Simulation summary

r2SCAN+rVV10 run on clean (111) surface of Cu₂O following HCl adsorption to a coverage of 7.3 molecules/nm², 1.24 nm² surface cell (remark: a rebuilt layer, which a real surface needn't reach) finished: Bader charge state (average net charge) of newly added Cl attached to 2 Cu = -0.59 e, mean bonded Cl-Cu interatomic distance, added Cl attached to 2 Cu = 2.230 Å
r2SCAN+rVV10 run on Si(111):F (one F atop each top-layer Si atom) at an added F coverage of 6.9 per nm², 1.15 nm² surface cell (remark: a rebuilt layer, which a real surface needn't reach) finished: Bader charge state (average net charge) of newly added F attached to 1 Si = -0.87 e, mean bonded F-Si interatomic distance, added F attached to 1 Si = 1.597 Å